| compound | space group | theory | result | lab value |
|---|---|---|---|---|
| sphalerite (ZnS) | - | PBE0 | highest phonon at Γ with LO-TO splitting 347 cm⁻¹; LO phonon at Γ 347 cm⁻¹ | zone-centre LO phonon = 352 cm⁻¹ (zincblende, 298 K) |
| Ca<sub>12</sub>Al<sub>14</sub>O<sub>33</sub> (calcium aluminum oxide) | I-4, #82 | LDA | highest phonon at Γ with LO-TO splitting 938 cm⁻¹ | - |